Computed values

Formula  System  Method  Remark  Result
SiO₂ (amorphous, 4.1 surface OH per nm²)  C atom (in C2H6Al; bonded to 3 H and Al; one of 2 alike) of reacted AlHMe2 (split into C2H6Al (on O) and H (on Si)), adsorbed at a surface density of 0.69 × 10¹⁴ per cm²  r2SCAN ΔSCF on r2SCAN+rVV10 geometries  its lab check passed, but had no case like this; one small patch, and a learned potential made the glass; the surface is metastable, as it has a lower form; other products may be lower  core-level C 1s binding energy (from the vacuum level of the adsorbate-free surface, calibrated to one measured line) 288.79 eV
bare RuAl(110)  C atom (bonded to F, and to 2 Ru of the surface) of intact adsorbed CF, coverage 1.00 per nm²  PBEsol ΔSCF on r2SCAN+rVV10 geometries  its lab check passed, but had no case like this; at best metastable, as a reacted form is lower  core-level C 1s binding energy (from the Fermi level, calibrated to one measured line) 285.67 eV
bare Pt(111)  C atom (in C9H9O3Ru; bonded to O and Ru, and to Pt of the surface; one of 2 alike) of the adsorbed product of the step Ru(dmbd)(CO)3 → C9H9O3Ru* + H* (Ru(dmbd)(CO)3 dissociates at a C-H bond of one of the diene's methyls; dmbd = 2,3-dimethylbutadiene), coverage 0.94 per nm²  RPBE ΔSCF on r2SCAN+rVV10 geometries  its lab check passed, but had no case like this; the program warned about the relaxation's electronic state; the product may have lower forms  core-level C 1s binding energy (from the Fermi level, calibrated to one measured line) 285.68 eV
clean Ru(0001)  C atom (bonded to 3 H and C; one of 3 alike) of intact adsorbed tBuCOOH, adsorbed at a surface density of 0.99 × 10¹⁴ per cm²  r2SCAN ΔSCF on r2SCAN+rVV10 geometries  its lab check passed, but had no case like this; the hole is probably overscreened in this small cell; a charge-transfer final state, so the main line may lie higher  core-level C 1s binding energy (from the Fermi level, calibrated to one measured line) 285.66 eV
bare Mo(110)  C atom (bonded to H and 2 C; one of 2 alike) of intact adsorbed MgCp2, coverage 0.89 per nm²  PBEsol ΔSCF on r2SCAN+rVV10 geometries  its lab check passed, but had no case like this; partly dissociated, with a bond stretched by over 18%  core-level C 1s binding energy (from the Fermi level, calibrated to one measured line) 284.35 eV
bare Rh(111)  C atom (bonded to H and 2 C, and to 3 Rh of the surface) of intact adsorbed MgCp2, coverage 1.01 per nm²  r2SCAN ΔSCF on r2SCAN+rVV10 geometries  its lab check passed, but had no case like this; partly dissociated, with a bond stretched by over 18%; at best metastable, as a reacted form is lower  core-level C 1s binding energy (from the Fermi level, calibrated to one measured line) 284.45 eV
adsorbate-free (111) surface of CoSi₂ with Si/Co/Si as its top three atomic layers  C atom (in C4CoO4; bonded to O and Co; C-O 1.14 Å, C-Co 1.78 Å; one of 4 alike) of reacted Co2(CO)8 (split into 2 × C4CoO4 (on Co and Si)), adsorbed at a surface density of 0.91 × 10¹⁴ per cm²  PBEsol ΔSCF on r2SCAN+rVV10 geometries  its lab check passed, but had no case like this; other products may be lower  core-level C 1s binding energy (from the Fermi level, calibrated to one measured line) 286.64 eV
bare Ir(111)  C atom (in CH; bonded to H, and to 3 Ir of the surface) of reacted CH2 (split into CH (on Ir) and H (on Ir)), coverage 0.98 per nm²  PBEsol ΔSCF on r2SCAN+rVV10 geometries  other products may be lower  core-level C 1s binding energy (from the Fermi level, calibrated to one measured line) 283.91 eV
(1̄11)-oriented monoclinic HfO₂ after surface hydroxylation (2.3 × 10¹⁴ terminal and 2.3 × 10¹⁴ bridging OH groups/cm²)  C atom (bonded to 2 H, O and C; one of 3 alike) of intact adsorbed (3-aminopropyl)triethoxysilane, adsorbed at a surface density of 0.76 × 10¹⁴ per cm²  HSE06 ΔSCF on r2SCAN+rVV10 geometries  its lab check passed, but had no case like this; partly dissociated, with a bond stretched by over 18%; a bond of the surface opens  core-level C 1s binding energy (from the vacuum level of the adsorbate-free surface, calibrated to one measured line) 291.33 eV
bare a-InGaZnO₄ surface  C atom (in C6H16NSi; bonded to H, 2 C and N; one of 2 alike) of reacted SiH3(NiPr2) (split into C6H16NSi (on Ga and O) and H (on Zn)), adsorbed at a surface density of 0.86 × 10¹⁴ per cm²  r2SCAN ΔSCF on r2SCAN+rVV10 geometries  its lab check passed, but had no case like this; one small patch, and a learned potential made the glass; other products may be lower  core-level C 1s binding energy (from the vacuum level of the adsorbate-free surface, calibrated to one measured line) 292.07 eV
ZrO₂(1̄11) (monoclinic, clean surface)  C atom (in C5H7O2; bonded to 3 H and C; one of 2 alike) of reacted acetylacetone (enol) (split into C5H7O2 (on Zr) and H (on O)), adsorbed at a surface density of 0.75 × 10¹⁴ per cm²  r2SCAN ΔSCF on r2SCAN+rVV10 geometries  its lab check passed, but had no case like this; other products may be lower  core-level C 1s binding energy (from the vacuum level of the adsorbate-free surface, calibrated to one measured line) 290.13 eV
clean Cu(111)  C atom (bonded to 3 H and N; one of 2 alike) of intact adsorbed HNMe2, adsorbed at a surface density of 1.14 × 10¹⁴ per cm²  PBEsol ΔSCF on r2SCAN+rVV10 geometries  its lab check passed, but had no case like this  core-level C 1s binding energy (from the Fermi level, calibrated to one measured line) 285.70 eV
bare C54-TiSi2(001)  C atom (bonded to O and W; C-O 1.14 Å, C-W 2.08 Å) of intact adsorbed W(CO)6, coverage 0.64 per nm²  RPBE ΔSCF on r2SCAN+rVV10 geometries  its lab check passed, but had no case like this; the thin slab distorts; the surface is metastable, as it has a lower form; at best metastable, as a reacted form is lower  core-level C 1s binding energy (from the Fermi level, calibrated to one measured line) 286.10 eV
Al₂O₃ (amorphous, 7.2 surface OH per nm²)  C atom (bonded to 2 F, and to O and Al of the surface) of intact adsorbed CF2, adsorbed at a surface density of 0.90 × 10¹⁴ per cm²  PBEsol ΔSCF on r2SCAN+rVV10 geometries  its lab check passed, but had no case like this; one small patch, and a learned potential made the glass; the surface is metastable, as it has a lower form; at best metastable, as a reacted form is lower; a bond of the surface opens  core-level C 1s binding energy (from the vacuum level of the adsorbate-free surface, calibrated to one measured line) 294.17 eV
Si(100)-(2×1), with one F on each dimer atom  C atom (in C2H6Ga; bonded to 3 H and Ga; one of 2 alike) of reacted GaMe3 (split into C2H6Ga (on Si) and CH3 (on Si)), coverage 0.85 per nm²  HSE06 ΔSCF on r2SCAN+rVV10 geometries  its lab check passed, but had no case like this; other products may be lower  core-level C 1s binding energy (from the vacuum level of the adsorbate-free surface, calibrated to one measured line) 289.35 eV
bare TiN(100) surface  C atom (bonded to 3 H and C; one of 2 alike) of intact adsorbed acetylacetone (enol), adsorbed at a surface density of 0.86 × 10¹⁴ per cm²  PBEsol ΔSCF on r2SCAN+rVV10 geometries  its lab check passed, but had no case like this; the hole is probably overscreened in this small cell  core-level C 1s binding energy (from the Fermi level, calibrated to one measured line) 285.21 eV
bare W(110)  C atom (in C4H10AlO; bonded to 3 H and C; one of 2 alike) of reacted AlMe2(OiPr) (split into C4H10AlO (on W) and CH3 (on W)), coverage 0.88 per nm²  PBEsol ΔSCF on r2SCAN+rVV10 geometries  its lab check passed, but had no case like this; other products may be lower  core-level C 1s binding energy (from the Fermi level, calibrated to one measured line) 284.75 eV
bare Al(111)  C atom (bonded to H and 2 C; one of 5 alike) of intact adsorbed aniline, coverage 0.91 per nm²  RPBE ΔSCF on r2SCAN+rVV10 geometries  its lab check passed, but had no case like this  core-level C 1s binding energy (from the Fermi level, calibrated to one measured line) 284.73 eV
β-Si3N4(0001) with 6.0 NH2 and 6.0 NH per nm²  C atom (in C9H17HfN2; bonded to 3 H and N; one of 4 alike) of the adsorbed product of the step N-H* + HfCp(NMe2)3 → N-Hf(C5H5)(NMe2)2* + HNMe2, coverage 0.67 per nm²  r2SCAN ΔSCF on r2SCAN+rVV10 geometries  its lab check passed, but had no case like this; the product may have lower forms  core-level C 1s binding energy (from the vacuum level of the adsorbate-free surface, calibrated to one measured line) 289.78 eV